When an O atom (neighbours Ga at 1.97 Å (which has 5 O), Zn at 2.01 Å (4 O), Zn at 2.09 Å (4 O), In at 2.25 Å (5 O); 2.48 Å from the defect) at an O vacancy holding one H (charge +1; as H on metal; the missing O was bonded to 1 In, 1 Ga and 2 Zn; nearest metals Zn at 1.7 Å, Zn at 1.8 Å, Ga at 2.1 Å, In at 3.0 Å and Zn at 3.2 Å) in amorphous InGaZnO4 (cooled at 3 K/ps) is calculated with DFT-r2SCAN (remark: not checked against measurements; a learned potential made the glass; includes a lasting rearrangement of the glass; without the cell's charged background, about 0.2 eV higher per unit of positive charge; with the core hole its sign may differ), the ΔEB(O 1s, initial state) with respect to the pristine-film O average is 0.24 eV and the initial-state O 1s core-level binding energy shift relative to the same atom in the defect-free structure is 0.53 eV.